{"compound": "HgZn₇S₇Se", "space_group": "P3m1", "method": "r²SCAN", "lowest zone-center optical phonon frequency (negative if imaginary) [cm-1]": 18.72}
{"compound": "half-Heusler HfPtGe", "space_group": "F4̄3m", "method": "r²SCAN", "lowest zone-center optical phonon frequency (negative if imaginary) [cm-1]": 172.3, "isotropic average of the lattice thermal conductivity tensor at 300 K [W/m·K]": 18.40, "directionally averaged lattice thermal conductivity at 300 K without isotope scattering [W/m·K]": 18.99}
{"compound": "AcCuOTe", "space_group": "P4/nmm", "method": "HSE", "lowest zone-center optical phonon frequency (negative if imaginary) [cm-1]": 36.35}
{"compound": "MoTi3C2Si2", "space_group": "Pmm2", "method": "SevenNet-l3i5 (machine-learned potential)", "lowest zone-center optical phonon frequency (negative if imaginary) [cm-1]": 124.0}
{"compound": "V₂O", "space_group": "P3̄m1", "system": "in the Ti₂O lattice", "method": "HSE", "lowest zone-center optical phonon frequency (negative if imaginary) [cm-1]": -191.3}
{"compound": "Rb₂CuAgZn₂Se₄", "space_group": "C2/m", "system": "-2.4% strain along [100], no Poisson relaxation", "method": "r²SCAN", "lowest zone-center optical phonon frequency (negative if imaginary) [cm-1]": 21.77, "orientationally averaged electronic relative permittivity εr,∞": 5.103, "mean long-wavelength refractive index": 2.259}
{"compound": "MgZn₂SSe₂", "space_group": "P3m1", "method": "r²SCAN", "lowest zone-center optical phonon frequency (negative if imaginary) [cm-1]": -36.02}
{"compound": "GeSi₄C₅", "space_group": "Imm2", "method": "r²SCAN", "lowest zone-center optical phonon frequency (negative if imaginary) [cm-1]": 199.0, "isotropic average of the lattice thermal conductivity tensor at 300 K [W/m·K]": 178.3, "directionally averaged lattice thermal conductivity at 300 K without isotope scattering [W/m·K]": 219.0}